[r²SCAN] InGaZnO4 in P2/m, interstitial N, with its cations ordered, net spin 2 μB at charge +1 and 1 μB at charge 0, in a metastable form at charge +1 (remark: one charge is never the lowest (negative U); such values missed their lab check): structural relaxation energy of the q = +1 state from the atomic positions of the q = 0 state = 1.01 eV, HR factor, q = +1, starting at the q = 0 geometry = 30, 1D effective phonon energy ħΩ, charge +1, +1/0 CCD = 28 meV, structural relaxation energy of the q = 0 state from the atomic positions of the q = +1 state = 1.23 eV, HR factor, q = 0, starting at the q = +1 geometry = 35, 1D effective phonon energy ħΩ, charge 0, +1/0 CCD = 31 meV
[r2SCAN+rVV10] cation-deficient wurtzite Zn0.67Mg0.33O with 4.17% of cation sites vacant to compensate La on 8.33% of cation sites, fully relaxed, single Zn26Mg16La4O48 SQS: average Bader charge of Zn = 1.27 e, average Bader charge of Mg = 1.73 e, average Bader charge of La = 2.07 e, average Bader charge of O = -1.44 e
[transition-state theory on rev-vdW-DF2//r2SCAN+rVV10] Cl-covered Si(001)-2×1 with rebonded SB steps, reaction SiCl2(g) + Cl* → SiCl3* (insertion in a surface bond) at a surface Si atom that is rebonded to a step, 4.73 nm² surface cell (remark: not checked against measurements): log₁₀ of the rate of crossing the barrier from the gas, per free site, in s⁻¹, at p = 1 Torr and T = 400 °C = 0.4, log₁₀ of the rate of crossing the barrier from the gas, per free site, in s⁻¹, at p = 1 Torr and T = 600 °C = 0.6, log₁₀ of the rate of crossing the barrier from the gas, per free site, in s⁻¹, at p = 1 Torr and T = 800 °C = 0.8, log₁₀ of the rate of crossing the barrier from the gas, per free site, in s⁻¹, at p = 1 Torr and T = 1000 °C = 0.9, log10(k/s⁻¹) from the adsorbed state at 400 °C = 8.5, log10(k/s⁻¹) from the adsorbed state at 600 °C = 9.5
[RPBE on r2SCAN+rVV10 geometries] Rh adatom on free-standing 1L 1H-MoS2 with one top-face S atom exchanged for O (remark: not checked against measurements): E_b(top→bottom) through the sheet, referenced to the landing site = 3.66 eV, penetration barrier from below, relative to the landing site = 4.08 eV
[r²SCAN] Al0.67Sc0.33N (wurtzite), Mg content 8.33% and Hf content 8.33% of cation sites, fully relaxed, single Al24Sc16Hf4Mg4N48 SQS (remark: the same calculation in r2SCAN+rVV10 missed its lab check): ε_∞ perpendicular to c = 5.18, ε_∞,∥ = 5.52
[B3LYP-D4/C-PCM with no outer waters] aqueous [Ru(C6H4O2)(OH)(H2O)3], octahedral, doublet, ligand bound by 2 phenolic O; ligand, in any protonation state: catecholate: shortest bond length from Ru to the ligand's phenolic O = 1.960 Å, longest bond length from Ru to the ligand's phenolic O = 2.033 Å, bond length R(Ru–OH) = 1.954 Å, shortest Ru–O(water) distance = 2.149 Å, maximum Ru–O distance to coordinated water = 2.173 Å
[B2GP-PLYP-D3(BJ)//ωB97X-D3(BJ)] reaction GeBr2I2(g) + e⁻ → GeBrI2⁺(g) + Br⁻(g) + e⁻ (remark: not checked against measurements): thermochemical threshold E_th(0 K) = 7.42 eV
[r2SCAN ΔSCF on r2SCAN+rVV10 geometries] Si0.5Ge0.5(100)-(2×1), with one H on each dimer atom, O atom (in C5H3F6O2; bonded to H and C; donating an H bond to O) of reacted hexafluoroacetylacetone (enol) (turned into C5H3F6O2 (with H from the slab, on Si)), coverage 0.82 per nm² (remark: not checked against measurements; one random arrangement of the alloy; other products may be lower): core-level O 1s binding-energy shift (relative to O bonded to H and C in gaseous Hhfac) = -2.29 eV, initial-state part of the O 1s shift (relative to O bonded to H and C in gaseous Hhfac) = -1.21 eV, final-state (screening) part of the O 1s shift (relative to O bonded to H and C in gaseous Hhfac) = -1.08 eV
[harmonic transition-state theory on optB88-vdW//rev-vdW-DF2] H abstraction from CH3CH2OH* to give CH2CH2OH* and H* on Ru(0001) bearing 1.3 PhEt per nm², 1.59 nm² cell, PhEt: ethylbenzene (remark: the same calculation in rev-vdW-DF2 missed its lab check on clean surfaces' barriers): log10 of the forward rate constant in s⁻¹ at 200 °C = 3.7, log10 of the forward rate constant in s⁻¹ at 300 °C = 5.2, log10 of the forward rate constant in s⁻¹ at 400 °C = 6.3, log₁₀(k_−1/s⁻¹), reverse step, per site with θ = 1 for each reacting adsorbate, T = 300 °C = 5.3
[rev-vdW-DF2] α-cristobalite SiO2(101) with 4.9 NH2 per nm², band of the N-C stretch of CH3 bonded to N (mixed with the N-C stretch of CH2 bonded to C and N; skeletal bend at Hf bonded to five N; the higher in wavenumber of 2 such; one mode per cell) at the reacting site after the step N-H* + Hf(NEtMe)4 → N-Hf(NEtMe)3* + HNEtMe, 1.6 nm² cell (remark: one of several forms of this termination; the product may have lower forms): average bond length for the stretching mode = 1.462 Å
[transition-state theory on r2SCAN+rVV10] amorphous SiCN:H with a hydrogen content of 39 at.% (simulation cell Si36N22C28H54), reaction Si-H + HF → Si-F + H2 of one molecule with one Si-H bond, at a 1.5 Å scissile bond chosen as representative, where the attacked silicon has 1 H, 1 N and 2 C ligands and the leaving hydrogen binds 1 Si (remark: not checked against measurements; the glass is a bond-switching model; may be several orders of magnitude too high; no tunnelling or back reaction): log₁₀ k (k in s⁻¹, from the reactant complex, 25 °C) = -10.4, base-10 logarithm of the per-bond reaction rate in s⁻¹ under equilibrium with the gas phase (p = 1 bar, T = 25 °C) = -11.5
[CCSD(T)//ωB97X-D3(BJ)] gaseous TaBr, name: tantalum monobromide (remark: not checked against measurements): vertical photodetachment energy of the anion = 1.47 eV
[HSE06+rVV10 on r2SCAN+rVV10 geometries] isolated Co atom on suspended defect-free single-layer 2H-WSe2, strained 6% biaxially in tension, relaxed adsorbed position, 81 atoms per periodic cell of the sheet (remark: the spin state depends on the k-mesh): top filled electronic level, measured from the vacuum level on the side where the atom sits = -4.57 eV, E_LUMO vs. vacuum level on the side with the atom = -4.27 eV
[harmonic transition-state theory on rev-vdW-DF2] the reaction Ru(C6H6)(chd)* → Ru(cyclo[CCHCHCHCHCH])(chd)* + H* on Al-terminated RuAl(100), chd: 1,3-cyclohexadiene (remark: this method missed its lab check on barriers; the barrier may be too low, as DFT didn't follow the whole path): log10 of the forward rate constant in s⁻¹ at 200 °C = 6.7, log10 of the forward rate constant in s⁻¹ at 300 °C = 7.6, log10 of the forward rate constant in s⁻¹ at 400 °C = 8.3, log₁₀(k_−1/s⁻¹), reverse step, per site with θ = 1 for each reacting adsorbate, T = 300 °C = -11.0, common logarithm of the reaction probability per molecule striking the surface from the gas at 300 °C = -4.5
[HSE] O vacancy near the amorphous Al2O3/amorphous InGa3Zn2O8 interface, site in the amorphous Al2O3 film, 1.9 Å off interface 2, CN = 2 (Al) (remark: one site in one model; one charge is only metastable; not converged with the cell's size; a lower structure may be missing; this method missed its lab check): +2/0 trap level above the valence band edge of amorphous Al2O3 = 3.54 eV, trap depth below the conduction band of amorphous Al2O3, +2/0 transition = 1.90 eV
[r²SCAN] amorphous Ga-Zn oxide (Ga:Zn = 1:1), Zn atom (neighbours O at 1.93, 2.00 and 2.01 Å; H at 1.69 and 2.09 Å; nearest metal Ga at 3.11 Å; 1.69 Å from the defect) at an O vacancy holding two H (charge 0; as two H on metals; the missing O was bonded to 2 Ga and 1 Zn; nearest metals Ga at 1.8 Å, Zn at 1.9 Å, Ga at 2.2 Å, Zn at 3.2 Å and Ga at 3.2 Å) (remark: such values missed their lab check; a learned potential made the glass): ⁶⁷Zn quadrupolar coupling constant C_Q = -11.1 MHz, asymmetry parameter of the nuclear quadrupole interaction = 0.22
[LAK on r2SCAN geometries] amorphous 1:3:2 indium-gallium-zinc oxide, H atom (neighbours Ga at 1.55 Å (which has 3 O); nearest O at 2.48 and 2.49 Å) at an O vacancy holding one H (charge 0; as H on metal; the missing O was bonded to 2 Ga and 1 Zn; nearest metals Zn at 1.4 Å, Ga at 1.9 Å, Ga at 2.3 Å, Zn at 3.1 Å and Zn at 3.7 Å) (remark: not checked against measurements; a learned potential made the glass; this form is never the stable one in HSE06): ¹H Fermi contact hyperfine coupling = 1.2 MHz, ¹H hyperfine coupling tensor principal component (smallest in magnitude) = 0.3 MHz, ¹H hyperfine interaction along the principal axis of second-strongest coupling = 0.4 MHz, principal value of A(¹H) with the largest magnitude = 2.8 MHz
[G0W0@r2SCAN] free-standing monolayer SnS (puckered): calculated band gap, E_g = 3.07 eV
[optB88-vdW//rev-vdW-DF2] SiH3SiH2* on TaSi2(10-12) (Si-terminated) with 6.5 I per nm² pre-adsorbed, surface cell area 1.53 nm² (remark: the same calculation in rev-vdW-DF2 missed its lab check on clean surfaces; the surface itself rearranges; an adsorbed state may be short-lived; the search may have missed a lower arrangement of the layer): ΔE_f [SiH4(g)/H2(g) reference] = 0.75 eV, ΔΔE_ads vs. clean surface (positive = weaker binding) = 1.75 eV
[transition-state theory on rev-vdW-DF2//r2SCAN+rVV10] W native oxide, modeled as a-WO3 with 4.1 OH/nm², (cyclopentadienyl)trimethoxohafnium adsorbed, 1.46 nm² supercell (remark: not checked against measurements; a structure isn't fully relaxed; one patch of a glass that a learned potential made; the adsorbed molecule has a nearly broken bond): k_B T² d ln k_des/dT for molecular desorption at 250 °C = 1.50 eV, log10 of the first-order rate constant for molecular desorption in s⁻¹ at 150 °C = 4.9, log10 of the first-order rate constant for molecular desorption in s⁻¹ at 250 °C = 8.4, log10 of the first-order rate constant for molecular desorption in s⁻¹ at 350 °C = 10.7, log10 of the first-order rate constant for molecular desorption in s⁻¹ at 450 °C = 12.3
[r2SCAN+rVV10] ZrO2:Y,Si (P21/c monoclinic), Y on 6.25% and Si on 3.12% of cation sites, compensating vacancies on 1.56% of O sites, fully relaxed, single Zr29Y2SiO63 SQS (remark: not checked against measurements): energy relative to the polar orthorhombic Pca2_1 phase = -20.7 meV per formula unit
[rev-vdW-DF2] WCl5 adsorbed on bare NiSi(010), in the setting Pnma, whose b is the shortest axis, coverage 0.89 per nm², reacted: split into WCl4 (on Ni and Si) and Cl (on Si), 1 W-Cl bond opened (remark: not checked against measurements; the thin slab distorts; the surface is metastable, as it has a lower form; other products may be lower): reactive chemisorption energy, gas-phase reference (negative = exothermic) = -3.36 eV
[RPBE] Au, copper–vacancy pair moving on the gold sublattice, path: the lowest for long-range travel (remark: a rival form or path lies close; the same calculation in PBEsol missed its lab check): activation volume for migration (positive when the barrier increases with pressure) = 3.3 Å3, lowest slope of migration energy vs. tensile biaxial strain in the (111) plane among hop orientations = -21 meV/%, maximum ∂E_m/∂ε_biax over orientations, (111) plane, tensile strain positive = -7 meV/%, min. dE_m/dε over orientations (uniaxial stress ∥ [100], tensile ε > 0) = -31 meV/%, largest (most positive) strain coefficient of the migration energy among orientations, under uniaxial tension along [100] = 13 meV/%
[LDA] P21/c monoclinic phase of ZrO2 with Cr dopants at 12.5% of cation sites and charge-neutralizing O vacancies at 3.12% of sites, fully relaxed, single Zr28Cr4O62 SQS: mean static dielectric constant at fixed strain = 19.0, smallest principal component of the clamped static dielectric tensor = 16.1, second-largest principal static permittivity at constant strain = 19.5, maximum principal static dielectric constant, strain-clamped = 21.6
[PBEsol ΔSCF on r2SCAN+rVV10 geometries] Rh(111) (clean surface), C atom (bonded to 2 F and C, and to Rh of the surface; one of 2 alike) of intact adsorbed hexafluorobutadiene, θ = 1.01 nm⁻² (remark: its lab check passed, but had no case like this): BE(C 1s) relative to the Fermi edge with single-line experimental calibration = 287.30 eV
[r2SCAN+rVV10] free-standing (101) slab of tetragonal (P42/nmc) ZrO2 with 2 cation layers, planes indexed using lattice constants 3.6, 3.6, 5.2 Å, after adsorption of 4 H2O on each face of the 45 Å² cell (remark: not checked against measurements; sensitive to the arrangement of H): vacuum-level difference ΔE_vac between the two sides (absolute value) = 0.00 eV, change in ionization potential relative to the bare film (from the bulk VBM, averaged over both surfaces) = -1.59 eV
[B2GP-PLYP-D3(BJ)//ωB97X-D3(BJ)] dissociative ionization of gaseous As(SH)2 by electron impact to give As(SH) + SH⁺ + 2 e⁻ (remark: not checked against measurements): thermochemical threshold E_th(0 K) = 12.80 eV
[vdW-DF2] CH2 adsorbed on Ir(111)-(2×2)-O with 0.25 ML O in fcc hollows, molecular adsorption, coverage 0.98 nm⁻² (remark: not checked against measurements; partly dissociated, with a bond stretched by over 18%; at best metastable, as a reacted form is lower in r2SCAN+rVV10): energy of adsorption, negative when adsorption is favorable = -3.57 eV
[transition-state theory on PBE0-D3(BJ)] the gas-phase reaction GeH3(iBu) → GeH2 + isobutane (remark: not checked against measurements): log10 k∞ (s⁻¹) at 200 °C = -12.9, log10 k∞ (s⁻¹) at 300 °C = -8.3, log10 k∞ (s⁻¹) at 400 °C = -5.0
[r2SCAN+rVV10] rutile TiO2 with 1 Si for Ti in 8 formula units, (001) film at +2% biaxial strain, space group C2, the ideal rutile cell's axes a ≤ b (remark: not checked against measurements; functionals disagree on how polar it is; the cell is polar, so this may be a frozen ferroelectric's response; undoped rutile TiO2 comes out much too soft; includes local shifts around the defects): ionic polarisation using formal charges = 6.0 μC/cm²
[r2SCAN+rVV10] AlSb, iron incorporated on the aluminum sublattice: number of unpaired spins in charge state 0 = 5, number of unpaired spins in charge state -1 = 4, number of unpaired spins in charge state -2 = 3, m_loc(Fe), q = 0, PAW-sphere projection = 3.53 μB, m_loc(Fe), q = -1, PAW-sphere projection = 3.27 μB, m_loc(Fe), q = -2, PAW-sphere projection = 2.74 μB
[ωB97X-D3(BJ)] gaseous WF3⁺, singlet, cation of: tungsten trifluoride (remark: a ground state's spin is unsure): q_Hirshfeld(W) = 1.15 e, Hirshfeld charge on each F atom = -0.05 e